{"formula": "Pt4SiGe3", "sg": "Pmm2", "xc": "vdW-DF-cx", "remark": "doubtful: it includes the strain energy of another functional's geometry", "formation energy [eV atom⁻¹]": 0.48}
{"formula": "AuHO", "sg": "P-1", "xc": "rev-vdW-DF2", "formation energy [eV atom⁻¹]": 0.21}
{"formula": "CuAlSnSe4 (copper aluminum tin selenide)", "sg": "I-4", "xc": "r2SCAN", "formation energy [eV atom⁻¹]": -0.61}
{"formula": "Ce3Te4", "sg": "I-43d", "lab value": "formation enthalpy = -1140 kJ/mol, or -1.69 eV/atom (calorimetry)", "xc": "vdW-DF2", "remark": "doubtful: it includes the strain energy of another functional's geometry", "formation energy [eV atom⁻¹]": -1.31}
{"formula": "Fe3Ge", "sg": "Fm-3m", "xc": "r2SCAN", "remark": "doubtful", "formation energy [eV atom⁻¹]": -0.03}
{"formula": "Nb4VCo5", "sg": "P4/mmm", "xc": "PBEsol", "formation energy [eV atom⁻¹]": -0.11}
{"formula": "LuBiO4 (lutetium bismuth oxide)", "sg": "I4_1/amd", "xc": "HSE06", "formation energy [eV atom⁻¹]": -1.85}
{"formula": "Sc4InC2Pb", "sg": "P-6m2", "xc": "LAK", "remark": "doubtful: it includes the strain energy of another functional's geometry", "formation energy [eV atom⁻¹]": -0.63}
{"formula": "FeCo3 intermetallic", "sg": "P4/mmm", "xc": "r2SCAN", "formation energy [eV atom⁻¹]": -0.13}
{"formula": "CdPb2ZnO4 (cadmium lead zinc oxide)", "sg": "Imm2", "xc": "r²SCAN+rVV10", "formation energy [eV atom⁻¹]": -1.16}
{"formula": "Ca3YTe4 (calcium yttrium telluride)", "sg": "Cmmm", "xc": "LDA", "remark": "doubtful: it includes the strain energy of another functional's geometry", "formation energy [eV atom⁻¹]": -1.62}
{"formula": "CuZn5Ga4 intermetallic", "sg": "R-3m", "xc": "SevenNet-l3i5 (machine-learned potential)", "remark": "doubtful: it relaxed to a cell whose proportions differ from the given one's by over 8%", "formation energy [eV atom⁻¹]": 0.02}